BeZnSn2Sb4 (beryllium zinc tin antimonide) in I-4 by r²SCAN => calculated density 5.56 g cm⁻³, E_compound − E_competing phases 4 meV per atom, crystal binding energy relative to isolated atoms 2.82 eV atom⁻¹
CuIn5S8 in F-43m, (100) surface by r2SCAN+rVV10 => surface energy 0.48 J m-2
NaGaTe2 (sodium gallium telluride) in I4/mcm by a fit to the RPA's screening (on r2SCAN's bands) => screening wavenumber 1.13 Å⁻¹
ordered Mg0.5Cd0.5GeP2 in I-4 by full matrix elements in PBEsol, on HSE06's bands => hole mobility μh (full matrix elements) 290 cm² V⁻¹ s⁻¹
SrBi2O6 (strontium bismuth oxide) in P-31m by HSE06+D3 => E_f -1.38 eV atom⁻¹
ThNi2P2 in Pnma by r²SCAN => width of the photon-energy interval showing hyperbolic behaviour 0.00 eV, chroma C* 2, lightness L* 71.6, CIELAB a* -1, b* value -2, smallest principal plasma frequency ħω_p 2.31 eV
Ba3Er4O9 (barium erbium oxide) in R32 by r2SCANh (remark: without LO-TO splitting) => maximum zone-center phonon frequency (no LO-TO splitting) 694 cm^-1
CaZnF4 (calcium zinc fluoride) in I4_1/a, temperature: 300 by Boltzmann equation in the hybrid HSE06 => average κL at 300 K (HSE06, BTE) 2.34 W m-1 K-1, lattice thermal conductivity along the least conductive direction at 300 K (BTE, HSE06) 2.01 W m-1 K-1, ratio of κL along the most conductive direction to that along the least conductive at 300 K (Boltzmann transport, HSE06) 1.25, mean relative phonon linewidth at 300 K (BTE, HSE06) 4.82 %, HSE06 BTE fraction of phonon thermal conductivity arising from intermode tunneling at 300 K 24.24 %